Q: What does r2SCAN+rVV10 give for Ag (111) bonded to Y2Si2O7 (110)?
A: The separation between the metal and substrate slabs is 2.39 Å.

Q: What does r2SCAN+rVV10 give for CuAu(101) on LaAlO3(10−10) (rhombohedral perovskite structure)?
A: The separation between the metal and substrate slabs is 2.12 Å.